Computed values

orthorhombic Al$_{4}$YAg (Immm), in the unit cell of MgYAl$_{4}$ / r²SCAN+rVV10 / density of states within about 0.2 eV of the Fermi energy: 0.407 states/eV per atom
hexagonal CoRhTa (P6$_{3}$/mmc) / PBEsol+SOC / density of states within about 0.2 eV of the Fermi energy: 0.920 states/eV per atom
CGe3 (P-4m2) / r2SCAN / density of states within about 0.2 eV of the Fermi energy: 0.059 states/eV per atom
tetragonal Nb$_{2}$LaSrO$_{6}$ (I$\bar{4}$2m) / r²SCAN-L / density of states within about 0.2 eV of the Fermi energy: 0.390 states/eV per atom
trigonal Ga$_{2}$Zn$_{2}$ScSr (P$\bar{3}$m1) / r²SCAN+rVV10 / density of states within about 0.2 eV of the Fermi energy: 0.374 states/eV per atom
InAlAsBi (Pmmn) / r²SCAN-L (remark: doubtful: the cells may differ in a second way, such as a distortion that only some of them made, so their differences needn't come from the stated change) / density of states within about 0.2 eV of the Fermi energy: 0.333 states/eV per atom
L12 Pd$_{3}$Fe / WC / density of states within about 0.2 eV of the Fermi energy: 0.899 states/eV per atom / mean Fermi speed: 2.978 10⁵ m/s / electron spin polarization in an energy window around E$_{F}$: -47.98 % / maximum local spin moment: 3.313 μ_B; vs experimental value: ordered moment = 2.73 μB (AuCu3 type, for Fe, literature value, atomic order possibly incomplete)
Lu3SnC (Pm-3m), on the lattice of Sc3SnC / LAK / density of states within about 0.2 eV of the Fermi energy: 0.334 states/eV per atom